First-principles data

amorphous SiO2 surface at a coverage of 4.1 OH per nm², Co atom (in a molecule with no bond to the surface; bonded to 7 C) of intact adsorbed CoCp(CO)2, at a coverage of 0.69/nm² / r2SCAN ΔSCF on r2SCAN+rVV10 geometries (remark: its lab check passed, but had no case like this; one small patch, and a learned potential made the glass; the surface is metastable, as it has a lower form; its calibration, in a metal, may not carry over; less sure for a transition metal in a compound) / core-level Co 2p3/2 binding energy (from the vacuum level of the adsorbate-free surface, calibrated to one measured line): 786.28 eV
tBuNH2 adsorbed on amorphous Al2O3 with 7.2 OH per nm², coverage 0.90 per nm², intact / rev-vdW-DF2//r2SCAN+rVV10 (remark: not checked against measurements; one small patch, and a learned potential made the glass; the surface is metastable, as it has a lower form) / adsorption energy (negative if bound): -1.34 eV